Simulation summary

## TiSnS$_{3}$Te (space group P3m1, trigonal), ε$_{biaxial}$ = -0.5%, strain plane (0001) in the ordered-cell basis
r2SCAN+rVV10 results
near-Fermi-level density of states (DOS, window half-width ≈ 0.4 eV): 0.179 states/eV per atom

## MgHgS$_{2}$ (space group P4/mmm, tetragonal)
PBE results
a-axis lattice constant: 3.836 Å
unit-cell parameter c: 5.441 Å
theoretical density: 5.993 g/cm³
average distance from each atom to its closest neighbor: 2.713 Å
minimum interatomic distance: 2.713 Å

## Sn$_{2}$SSe$_{3}$ (space group Pc, monoclinic)
rev-vdW-DF2 results
m$_{e}$*: 0.30 m0

## MgCd$_{4}$Se$_{3}$Te$_{2}$ (11$\bar{2}$0) surface (space group R3m, rhombohedral), 6.6 Å slab
LAK results
conduction band minimum below the vacuum level: 3.6 eV

## AlB2-type ZrB$_{2}$ (11$\bar{2}$0) surface, 6.3 Å slab
r2SCAN results
work function Φ: 4.0 eV
observed: ZrB2 (P6/mmm): work function 3.7 eV (probably effective work function, thermionic emission)

## SnO2 (space group P63mc), sheet, 5 layers
r2SCAN+D3(BJ) results
energy of cleavage: 0.4 J/m2

## PtPdSi2 (space group Pmc21), (010) surface, 6.0 Å film
PET-MAD-S 1.6 (machine-learned potential) results
surface energy σ: 2.0 J/m2

## Pb2CaWO6 (space group I4/m)
r2SCAN results
harmonic mean of the directional hole effective masses: 0.772 m0

## MgInAlO$_{4}$ (space group R3m, rhombohedral), neutral oxygen vacancy ($\mathrm{V_{O}}$) (next to 3 In and 1 Mg), 28-atom cell, μ$_{i}$ = μ$_{i}$(pure element)
revPBE+D3 results
remark: doubtful: it includes the strain energy of another functional's geometry
E$_{form}$: 4.5 eV

## GeSi$_{2}$O$_{6}$ (space group C2, monoclinic), nitrogen substituting for oxygen ($\mathrm{N_{O}}$) (site 3 of 3), dopant: N, 16.7%
PBE results
a-axis lattice constant: 8.849 Å
b: 5.071 Å
unit-cell parameter c: 5.605 Å
avg. dopant–NN distance (2 neighbors): 1.780 Å
change in cell volume per atom: 2.371 %

## TaMoC2 (space group P-6m2), Nb substituting for Ta, 25% Nb
PBE results
near-Fermi-level density of states (DOS, window half-width ≈ 0.4 eV): 0.507 states/eV per atom

## ZrSe$_{2}$ (space group Pca2$_{1}$, orthorhombic)
PBEsol results
a-axis lattice constant: 6.665 Å
b: 6.326 Å
unit-cell parameter c: 6.370 Å